HSE06 hybrid DFT predicts that TaNbMo2 (Pm) has a computed energy gap of 0.00 eV. GW (G₀W₀@r2SCAN) gives cubic CaCl$_2$ (No. 225) a computed energy gap of 7.52 eV. Experimentally, CaCl2 (Pnnm) has a band gap of 10.5 eV (single crystal, XPS and quantum yield).